At the DFT-r2SCAN level, Cu₆GaAl (Pmm2) shows a volume of 12.1 Å^3/atom.

At the golden-rule ionisation rates on PBE orbitals with energies matched to HSE06 level, 1.4 µm of Al4AsSb3, doped to 2.2e16 cm⁻³ shows an electron ionization threshold Eth of 2.95 eV.

At the r²SCAN+rVV10 level, K₃YI₆ (R3) shows a magnetic moment of 0.00 μB per atom.

According to r²SCAN+rVV10, NaCaAs (F-43m) has a volume of 27.3 Å^3/atom.

At the HSE06 defect energies in mass action level, aluminum-doped 4H-SiC with a doping concentration of 10^18.65 cm⁻³, grown at 1700 °C and anion share 1 (remark: in holes, at the solubility limit) shows a log10 doping limit (cm⁻³) of 18.47.

At the DFT-PBE level, copper(II) selenide (CuSe) (P3̄m1) shows a formation energy from the elements of -0.09 eV per atom. In experiments on CuSe (α, P63/mmc), the formation enthalpy is -39.5 kJ/mol (298.15 K, direct synthesis calorimetry).

At the DFT-r2SCAN level, sodium tetrafluoroaluminate (NaAlF₄) (Cmcm) shows a computed minimum direct energy gap of 7.74 eV.

At the DFT-HSE06 level, calcite-type aluminum orthoborate shows a computed band gap Eg of 7.94 eV.

At the DFT code (PBE) level, the Ti-capped nitride stack on GaN (cation planes 3 × Al, Ga, 2 × Al, Ga, Al) strained by −2.4% with channel plane no. 2 containing In (remark: planes in order from the GaN) shows a 2DEG density of 13.5 10¹²/cm², an average ΦB of 1.46 eV and a depth of the 2DEG in the channel of 3.81 Å.

According to VASP (PBEsol with hybrid band edges), SnO, doped with 10^20 cm⁻³ Na and 10^19.4 cm⁻³ Pb, grown at 300 °C with anion share 1 (remark: in holes, at the solubility limit) has a log10 doping limit (cm⁻³) of 17.48.

At the r²SCAN+rVV10 level, Yb₂OsIr (Fm3̄m) shows a magnetic moment of 0.41 μB per atom.

At the effective-mass theory with HSE06 parameters and dopant level level, Al-doped Si (1×10¹⁵ cm⁻³) at +0.35% strain shows an E_bind of 43.4 meV and a root mean square (RMS) radius of 2.51 nm.